When In$_4$PAsSb$_2$ (Amm2) is calculated with HSE, the calculated band gap is 0.20 eV.
When LaHfNbO$_6$ (P$\bar{3}$1c) (+0.5% (0001) biaxial strain) is calculated with r2SCAN+D3(BJ)-ATM, the calculated band gap is 4.27 eV.